Simulation summary

Crystal, Space group, System, Functional, Remark, Isotropic ¹⁷⁷Hf hyperfine coupling a [MHz], Axial ¹⁷⁷Hf hyperfine coupling b (A∥ = a + 2b) [MHz]
monoclinic hafnium oxide, "P2_1/c, monoclinic", "tantalum substituting for hafnium complexed with scandium substituting for hafnium (TaHf–ScHf), charge -1, spin 1/2, about C1 symmetry, nucleus: Hf with 7 O at 2.01 to 2.27 Å, 4.01 Å from the atom with the most spin", DD-PBE0 on HSE06 geometries, hardly checked against measurements for such a metal; the isotropic part lacks core polarization, 5.29, 0.33
hafnon (hafnium silicate), -, "titanium substituting for hafnium complexed with aluminum substituting for silicon (TiHf–AlSi), charge +2, spin 3/2, about C1 symmetry, nucleus: Hf with 8 O at 2.05 to 2.31 Å, 4.05 Å from the atom with the most spin", PBEsol on HSE06 geometries, hardly checked against measurements for such a metal; the isotropic part lacks core polarization, -4.63, 0.11
ordered Hf0.5Zr0.5O2, "Pc, monoclinic", "yttrium substituting for zirconium complexed with tantalum substituting for hafnium (YZr–TaHf), polar orthorhombic phase, Hf and Zr in alternate (001) planes, charge +1, spin 1/2, about C1 symmetry, nucleus: Hf with 7 O at 2.05 to 2.21 Å, 2.16 Å from the atom with the most spin", r2SCAN on HSE06 geometries, "a lower, rearranged state exists; the isotropic part lacks core polarization", -19.2, 0.57
β-Si3N4, P63/m, "Hf on Si's site next to P on Si's site, charge 0, spin 1/2, about C1 symmetry, nucleus: Hf with 5 N at 1.99 to 2.71 Å, part of the defect and with the most spin", PBEsol on HSE06 geometries, "hardly checked against measurements for such a metal; this charge is never the stable one; the orbital term is left out, and may be large; the isotropic part lacks core polarization", 53.0, 15.9
hexagonal lanthanum oxide, "P-3m1, trigonal", "strontium substituting for lanthanum complexed with hafnium substituting for lanthanum (SrLa–HfLa), charge +1, spin 1/2, about C1 symmetry, nucleus: Hf with 5 O at 2.01 to 2.12 Å, part of the defect, 3.1 Å from the atom with the most spin", hybrid DFT (HSE06), "a lower, rearranged state exists; the isotropic part lacks core polarization", -11.9, -0.44